[WC] ordered In0.5Ga0.5N [P-4m2] (remark: doubtful: it includes the strain energy of another functional's geometry): E_f = -0.20 eV atom⁻¹
[MACE-MPA-0 (machine-learned potential)] Ru2CuNi [P3m1]: E_f = 0.14 eV atom⁻¹
[DFT-PBEsol] magnesium germanium diphosphide [P3m1]: E_f = -0.14 eV atom⁻¹
[DFT-PBEsol] Zn2HgSeTe2 [I-4m2]: E_f = -0.36 eV atom⁻¹
[PET-OMat-S (machine-learned potential)] HfW3Al2C2 [P3m1]: E_f = -0.22 eV atom⁻¹
[DFT (r2SCAN)] PbTiSe3 [P4mm]: E_f = -0.88 eV atom⁻¹
[DFT (LDA)] ordered LiI0.75Br0.25 [Pm-3m]: E_f = -1.57 eV atom⁻¹
[PET-OMAD-S (machine-learned potential)] CuPt-ordered InAlP2 [R3m]: E_f = -0.36 eV atom⁻¹